compound & space group & system & method & remark & result \\
\hline
trigonal LaZrCo$_2$Si$_2$ & P$\bar{3}$m1 & -2% biaxial strain in the (0001) plane & HSE12s+SOC & - & density of states within about 0.2 eV of the Fermi level 0.434 states/eV per atom; energy relative to the unstrained cell 10.28 meV/atom; mean in-plane stress, positive in tension -4.611 GPa \\
trigonal TiMoSSe$_3$ & P3m1 & - & rVV10 & - & density of states within about 0.2 eV of the Fermi level 0.382 states/eV per atom; shear modulus (Hill average) 22.55 GPa; Young's modulus (Hill average) 58.22 GPa; elastic constant C11 142.7 GPa; elastic constant C12 45.82 GPa; elastic constant C13 14.30 GPa \\
B20 nickel monosilicide & P2$_1$3 & -1% biaxial strain in the (001) plane & DFT (r2SCAN) & - & density of states within about 0.2 eV of the Fermi level 0.303 states/eV per atom; energy relative to the unstrained cell 1.256 meV/atom; mean in-plane stress, positive in tension -1.571 GPa \\
rhombohedral Ti$_3$SeS$_5$ & R3 & - & optPBE-vdW & - & density of states within about 0.2 eV of the Fermi level 0.155 states/eV per atom \\
cubic NbIr$_3$ & Pm$\bar{3}$m & - & HISS & - & density of states within about 0.2 eV of the Fermi level 0.205 states/eV per atom; mean Fermi velocity 8.669 10⁵ m/s \\
tetragonal FePt$_2$Ni & P4/mmm & -1.5% uniaxial strain along [001] & r²SCAN+rVV10 & - & density of states within about 0.2 eV of the Fermi level 0.596 states/eV per atom; mean Fermi velocity 4.264 10⁵ m/s; spin polarisation near the Fermi level -56.02 %; largest spin moment on one atom 3.440 μB \\
tetragonal FeRh$_3$Al$_2$ & P4/mmm & -3% uniaxial strain along [100] & DFT (PBEsol) & - & density of states within about 0.2 eV of the Fermi level 0.489 states/eV per atom; spin polarisation near the Fermi level -60.69 %; largest spin moment on one atom 3.143 μB; energy relative to the unstrained cell 8.581 meV/atom; uniaxial stress, positive in tension -7.479 GPa \\
NiAs-type AlAs & P63/mmc & -1.2% biaxial strain in the (0001) plane & optB88-vdW & - & density of states within about 0.2 eV of the Fermi level 0.245 states/eV per atom; mean Fermi velocity 5.584 10⁵ m/s; energy relative to the unstrained cell 2.218 meV/atom; mean in-plane stress, positive in tension -1.770 GPa \\
cubic CuIn$_2$ & Fm$\bar{3}$m & - & hybrid DFT (HSE06) & - & density of states within about 0.2 eV of the Fermi level 0.286 states/eV per atom; mean Fermi velocity 15.29 10⁵ m/s \\
rhombohedral B$_2$PBi & R3m & on the lattice of B2PSb & DFT-LDA & - & density of states within about 0.2 eV of the Fermi level 0.051 states/eV per atom \\
orthorhombic Sc$_3$As$_2$S & Immm & at 20 GPa & MS-B86bl & - & density of states within about 0.2 eV of the Fermi level 0.239 states/eV per atom \\
monoclinic CrAuTe$_4$ & P2/m & - & PBEsol+SOC & not the ground state & density of states within about 0.2 eV of the Fermi level 0.334 states/eV per atom; largest spin moment on one atom 2.954 μB; largest orbital moment on one atom, in size 0.004 μB \\